Calculated properties

formula & space group & theory & formation energy [eV per atom] \\
\hline
C7H4Ag2O6S & C2/c & r2SCAN+rVV10 & -0.5 \\
CePu$_{2}$Br$_{6}$ & C2/m, No. 12 & r2SCAN+rVV10 & -1.8 \\
Fr$_{3}$LaBi$_{2}$O$_{6}$ & P$\bar{3}$m1, No. 164 & r2SCAN+rVV10 & -2.0 \\
LaCuBr$_{4}$ & C2/c, No. 15 & r2SCAN+rVV10 & -1.6 \\